DFT results

With PBEsol (partly with r2SCAN force constants) + T-matrix and Boltzmann transport, we obtain for the point defect Mg_C in 4H-CSi (4H, C k site, charge state +2, 2 unpaired electrons, off-site Mg, free-carrier scattering neglected, directionally averaged) (remark: the same calculation in r2SCAN missed its lab check on dopants that give free carriers; the defect's scattering is probably a little low; leaves out scattering by the defect's spin or reorientation; may not be converged in the phonon mesh; rough, as it's largely extrapolated to long waves; from a small supercell, whose images affect the defect strongly) a 300 K lattice thermal conductivity at a defect density of 1E21 cm-3 of 50.4 W m⁻¹ K⁻¹.